Simulation summary

transition-state theory on optB88-vdW//r2SCAN+rVV10 (no better than guessing on published processes) predicts that the initial uptake of MoCl5 after the inhibitor (dimethylamino)trimethylsilane (100 Pa; a layer with a one-molecule gap in each cell wherever it stays) on bare Mo(110) versus amorphous SiO2 with 4.1 Si-CH3 per nm² (precursor at 10 Pa) (remark: r2SCAN+rVV10 missed its lab check on sticking probabilities; first steps on ideal surfaces, not a film's selectivity; one patch of a glass that a learned potential made; the limits are for a further step that takes 1 s or no time; the slab may have a lower form; this approach missed its lab check on selectivity; uptake on Mo(110) may be too high) has a lower limit of log10 of the uptake rate on Mo(110) over that on methylated SiO2 (250 °C) of 17.0, a lower limit of log10 of the uptake rate on Mo(110) over that on methylated SiO2 (400 °C) of 14.4, a lower limit of log10 of the uptake rate on Mo(110) over that on methylated SiO2 (550 °C) of 12.6, a upper limit of log10 of the uptake rate on Mo(110) over that on methylated SiO2 (250 °C) of 20.6, a upper limit of log10 of the uptake rate on Mo(110) over that on methylated SiO2 (400 °C) of 17.2 and a upper limit of log10 of the uptake rate on Mo(110) over that on methylated SiO2 (550 °C) of 15.0.